Formula & Space group & Case & Theory & Result & experiment \\
\hline
Ca1 O3 Ti1 & P4mm & in the PbTiO$_{3}$ lattice & GW (G₀W₀@LDA) & calculated smallest direct gap 4.829 eV & unstrained Ca1 O3 Ti1 (orthorhombic perovskite, Pnma): smallest direct gap 3.5 eV (Gamma-Gamma, approximate) \\
stishovite (SiO$_{2}$) & - & at p = 4 GPa & GGA-PBEsol & lowest optical phonon at the zone centre (negative if imaginary) 211.4 cm⁻¹; mean electronic relative permittivity 3.449 & SiO2 (amorphous) at ambient pressure: electronic permittivity 2.098 (extrapolated from visible refractive index, refractive index dispersion) \\